First-principles data

## N1 Zn1 Zr6 in R$\bar{3}$, No. 148
DFT (r2SCAN) results
ΔE$_f$: -0.49 eV atom⁻¹

## YIrP in P63/mmc
DFT (r2SCAN) results
ΔE$_f$: -1.32 eV atom⁻¹